Crystal & Functional & Remark & Calculated E_g (with band tails) [eV] \\
\hline
a-AlSiMgScOx (Al:Si:Mg:Sc = 45:39:8:8) & HSE06 & a learned potential made the glass & 5.736 \\
a-Si-Mg-O-N (cation ratio Si:Mg = 56:44, N/(N+O) = 0.3) & HSE06 & a learned potential made the glass & 4.173 \\
amorphous aluminum scandium lanthanum oxide (Sc/(Al+Sc+La) = 0.22, La/(Al+Sc+La) = 0.13) & HSE06 & a learned potential made the glass & 5.359 \\
a-SiMgScOx (Si:Mg:Sc = 56:25:19) & HSE06 & a learned potential made the glass & 5.772 \\
amorphous Si48Y44Ta8 oxynitride with 30% N & HSE06 & a learned potential made the glass & 4.212 \\
a-AlSiYOx (Al:Si:Y = 72:23:5) & HSE06 & a learned potential made the glass & 5.395 \\
a-AlSiYOx (Al:Si:Y = 59:23:18) & r²SCAN & a learned potential made the glass & 4.457 \\
amorphous La53Si37Al10 oxynitride with 8% N & HSE06 & a learned potential made the glass & 4.859 \\
amorphous Al38Si30Ta25Y7 oxide & HSE06 & a learned potential made the glass & 5.081 \\
amorphous Si57Ta20Mg15Al8 oxynitride with 26% N & HSE06 & a learned potential made the glass & 3.937 \\
amorphous Si46La26Sr18Ti10 oxide & HSE06 & a learned potential made the glass & 5.027 \\
a-AlSiLaOx (Al:Si:La = 48:40:12) & r²SCAN & a learned potential made the glass & 4.171 \\
a-SiMgOx (Si:Mg = 70:30) & r²SCAN & a learned potential made the glass & 4.403 \\
amorphous Al70Si20Sc10 oxide & r²SCAN & a learned potential made the glass & 4.321 \\
a-LaSiAlOx (La:Si:Al = 62:20:18) & HSE06 & a learned potential made the glass & 5.272 \\
a-Si-La-O-N (cation ratio Si:La = 93:7, N/(N+O) = 0.15) & HSE06 & a learned potential made the glass & 4.732 \\
a-SiYScOx (Si:Y:Sc = 49:29:22) & HSE06 & a learned potential made the glass & 5.873 \\
a-SiYOx (Si:Y = 77:23) & r²SCAN & a learned potential made the glass & 4.904 \\
a-Si-Y-La-O-N (cation ratio Si:Y:La = 83:12:5, N/(N+O) = 0.28) & HSE06 & a learned potential made the glass & 4.629 \\
a-Si-Y-Al-Ti-O-N (cation ratio Si:Y:Al:Ti = 47:25:18:10, N/(N+O) = 0.36) & HSE06 & a learned potential made the glass & 3.372 \\
amorphous Si46Y28Al26 oxynitride with 12% N & HSE06 & a learned potential made the glass & 4.842 \\
a-Si-Al-Sc-La-O-N (cation ratio Si:Al:Sc:La = 39:32:21:8, N/(N+O) = 0.11) & HSE06 & a learned potential made the glass & 4.747 \\
a-Si-Al-Ti-O-N (cation ratio Si:Al:Ti = 64:28:8, N/(N+O) = 0.12) & HSE06 & a learned potential made the glass & 3.583 \\
a-Al-Si-O-N (cation ratio Al:Si = 51:49, N/(N+O) = 0.39) & HSE06 & a learned potential made the glass & 4.245 \\
amorphous Al34Sr27Si20Mg19 oxide & HSE06 & a learned potential made the glass & 4.894 \\
amorphous Si61Al29Ti10 oxide & HSE06 & a learned potential made the glass & 4.807 \\
amorphous Al48Si42Mg10 oxide & HSE06 & a learned potential made the glass & 5.657 \\
a-Si-Al-O-N (cation ratio Si:Al = 62:38, N/(N+O) = 0.07) & HSE06 & a learned potential made the glass & 4.968 \\
a-SiMgAlOx (Si:Mg:Al = 56:39:5) & r²SCAN & a learned potential made the glass & 4.393 \\
a-YSiAlOx (Y:Si:Al = 36:34:30) & r²SCAN & a learned potential made the glass & 4.515 \\
amorphous Si56Ta44 oxide & HSE06 & a learned potential made the glass & 5.300 \\
amorphous Al63Si37 oxynitride with 21% N & r²SCAN & a learned potential made the glass & 3.573 \\